formula  theory  remark  result
He/1H-MoTe2 (one He atom, free-standing monolayer, one top-side V_Te)  r2SCAN+rVV10  r2SCAN+rVV10 missed its lab check on the few such cases measured  energy at the translocation transition state relative to the isolated gas species and membrane 3.79 eV; E_ads in the upper-side physisorption well (negative = bound) -0.019 eV; permeation barrier measured from the upper-side physisorbed state 3.81 eV
lone N2 molecule on free-standing graphene with an N_4-divacancy complex, i.e. 4 rim atoms replaced by N  rev-vdW-DF2 on r2SCAN+rVV10 geometries  r2SCAN+rVV10 missed its lab check on the few such cases measured; one such state, which may not be the lowest  energy relative to the free gas, dissociated and chemisorbed 4.35 eV